Task: estimate the SCAN result for HfTaCN in Pmma.
Answer: DOS near EF (about ±0.2 eV) 0.262 states/eV per atom

Q: What does r2SCAN meta-GGA give for tetragonal CaAg2Sn in P4/mmm?
A: The DOS near EF (about ±0.2 eV) is 0.405 states/eV per atom, the Drude ħω_p (rms average over x, y and z) is 7.051 eV, the intraband plasma frequency ωp (E ∥ ab) is 5.982 eV, the free-carrier plasma energy in the c direction is 8.809 eV, the directionally averaged resistivity–mean free path product is 10.49 10⁻¹⁶ Ω m² and the in-plane ρ0 × λ (⊥ c) is 13.82 10⁻¹⁶ Ω m².

Task: estimate the DFT-LDA result for tetragonal AlCo2Ni in P4/mmm.
Answer: DOS near EF (about ±0.2 eV) 1.256 states/eV per atom, ⟨vF⟩ 1.898 10⁵ m/s, electron spin polarization in an energy window around EF -69.31 % and maximum local spin moment 1.274 μ_B

Task: estimate the HSE12+SOC result for monoclinic GeSbTe3 in P2_1/m (remark: doubtful).
Answer: DOS near EF (about ±0.2 eV) 0.436 states/eV per atom